Task: estimate the MACE-MPA-0 (machine-learned potential) result for neutral V_In in rhombohedral Sc₂InGaO₆ (space group R3, rhombohedral) (40-atom cell, from the pure elements).
Answer: formation energy E_f 7.18 eV

Task: estimate the SevenNet-0 (machine-learned potential) result for a neutral Li vacancy (site 2 of 2) in Li2TaNbO6 (space group R3) (40-atom cell, from the pure elements).
Answer: formation energy E_f 4.32 eV

Q: What does DFT-r2SCAN give for neutral V_Sn (site 3 of 4) in monoclinic Sn₄GeS₃Te₂ (space group Cm, monoclinic) (30-atom cell, from the pure elements) (remark: doubtful: it includes the strain energy of another functional's geometry)?
A: The formation energy E_f is 0.03 eV.

Q: What does revPBE+D3(BJ) give for neutral Ga_Sb in rhombohedral InGaAsSb (space group R3m, rhombohedral) (28-atom cell, from the pure elements) (remark: doubtful: it includes the strain energy of another functional's geometry)?
A: The formation energy E_f is 1.38 eV.

Q: What does DFT-r2SCAN give for neutral V_Sr in tetragonal ordered Sr₀.₅Ca₀.₅F₂ (space group P4/mmm, tetragonal) (48-atom cell, from the pure elements)?
A: The formation energy E_f is 14.99 eV.

Task: estimate the DFT-PBE result for neutral Scᵢ in hexagonal Sc₂SeTe₂ (space group P-6m2, hexagonal) (35-atom cell, from the pure elements).
Answer: formation energy E_f -0.82 eV

Q: What does SevenNet-l3i5 (machine-learned potential) give for neutral V_Cd in trigonal BeCdZn₂S₄ (space group P3m1, trigonal) (32-atom cell, from the pure elements)?
A: The formation energy E_f is 2.89 eV.

Q: What does SevenNet-l3i5 (machine-learned potential) give for neutral V_Si in monoclinic Mg₂GeSiN₄ (space group Pc, monoclinic) (32-atom cell, from the pure elements)?
A: The formation energy E_f is 11.35 eV.